Simulation summary

Q: What does r2SCAN+rVV10 give for the band of the antisymmetric Si-C stretch of CH3 bonded to Si (mixed with the rock of CH3 bonded to Si; skeletal bend at Si bonded to two C, N and O; one mode per cell) at the reacting site after the step O-H* + SiMe3(NC4H8) → O-SiMe2(NC4H8)* + CH4 on amorphous SiO2 with 4.1 OH per nm² (1.5 nm² cell) (remark: not checked against measurements; one small patch, and a learned potential made the glass; the product may have lower forms)?
A: The IR intensity per cell from the dynamic dipole normal to the surface is 2.9 km/mol.